Simulation summary

Task: estimate the RPBE//rev-vdW-DF2 result for the reaction Ru(CH3)Cp(CO)* → RuCp(CO)* + CH3* on Ru(0001) (remark: the top lies below the separated reactants or products).
Answer: energy barrier for the surface reaction from the adsorbed initial state -0.02 eV

Task: estimate the r²SCAN+rVV10//rev-vdW-DF2 result for the dissociation of adsorbed CH2NC into adsorbed CHNC and H on Mo(111) (remark: the same calculation in rev-vdW-DF2 missed its lab check).
Answer: energy barrier for the surface reaction from the adsorbed initial state 0.38 eV

Task: estimate the optB88-vdW//rev-vdW-DF2 result for the dissociation of adsorbed CH2C(C)O into adsorbed CHC(C)O and H on Rh(211) (remark: the same calculation in rev-vdW-DF2 missed its lab check).
Answer: energy barrier for the surface reaction from the adsorbed initial state 0.81 eV